First-principles data

crystal  space group  method  theoretical electronic band gap [eV]
CsRbGeBr4  I4mm  rMGGAC  1.68
Hf2PtSi2  Immm  LDA  0.00